First-principles data

compound	system	functional	remark	result
W at the Σ3 (112)[1-10] symmetric tilt grain boundary in fcc Rh	one solute atom per 0.71 nm²	PBEsol	the same calculation in r2SCAN missed its lab check	ΔE_seg for the most stable segregation site, bulk Rh substitutional reference (negative = attractive) 0.06 eV
sulfur at the coincidence-lattice interface of rhodium (111) with the oxygen-terminated (0001) face of α-quartz SiO2	on the most loosely packed Rh site, 0.81 nm²/solute, 13:4 matched surface cells, rotated 13.9°, SiO2 strained by -1.5%/-1.5%	r2SCAN	not checked against measurements; an idealized interface, with no sites tried inside the SiO2	E_seg relative to a substitutional site in bulk Rh (negative if bound) -1.95 eV
F at the coincidence interface of Rh(111) with Si-terminated 3C-SiC(111)	substituting for Rh 2.6 Å from the interface plane, one solute atom per 0.75 nm², matched at 4:3 surface cells, rotated by 30°, SiC strained by 0.7% and 0.7%	r2SCAN	not checked against measurements; an idealized interface, with no sites tried inside the SiC; the solute relaxes over 1 Å off that site	E_seg relative to a substitutional site in bulk Rh (negative if bound) -0.55 eV
interfacial Ti in the Rh(111)/Al2O3(0001) coincidence interface (alpha polymorph of Al2O3, Al-terminated)	most compressed Rh site substituted (one solute per 0.75 nm²), 3:1 commensurate cells, misorientation 30°, Al2O3 strains -2.2% and -2.2%	r2SCAN	not checked against measurements; an idealized interface, with no sites tried inside the Al2O3; the cell's two interfaces act on each other across the thin layer; the host has moments that may be an artifact	E_seg relative to a substitutional site in bulk Rh (negative if bound) -0.03 eV
F at the coincidence interface of Rh(111) with Ti(0001)	one solute atom per 1.00 nm², matched at 16:13 surface cells, rotated by 13.9°, Ti strained by 1.6% and 1.6%	r2SCAN	not checked against measurements; an idealized interface, with no sites tried inside the Ti; a lower structure may exist	ΔE_seg for the most stable segregation site, bulk Rh substitutional reference (negative = attractive) -4.48 eV
magnesium at the coincidence-lattice interface of rhodium (111) with the titanium-terminated (111) face of TiN	most compressed Rh site substituted (one solute per 1.00 nm²), 16:13 commensurate cells, misorientation 13.9°, TiN strains -0.4% and -0.4%	r2SCAN	not checked against measurements; an idealized interface, with no sites tried inside the TiN	E_seg relative to a substitutional site in bulk Rh (negative if bound) 0.04 eV
titanium at the coincidence-lattice interface of rhodium (111) with the (0001) face of β-phase Si3N4	Γ = 1/1.56 atoms/nm², 25:3 interface supercell, twisted by 30°, Si3N4 lattice strained 2% and 2%	PBEsol	not checked against measurements; an idealized interface, with no sites tried inside the Si3N4	ΔE_seg for the most stable segregation site, bulk Rh substitutional reference (negative = attractive) -0.50 eV
cobalt at the coincidence-lattice interface of rhodium (111) with the tantalum-terminated (0001) face of WC-type TaN	Γ = 1/1.00 atoms/nm², 16:13 interface supercell, twisted by 13.9°, TaN lattice strained 1.5% and 1.5%	r2SCAN	not checked against measurements; an idealized interface, with no sites tried inside the TaN	ΔE_seg for the most stable segregation site, bulk Rh substitutional reference (negative = attractive) -0.03 eV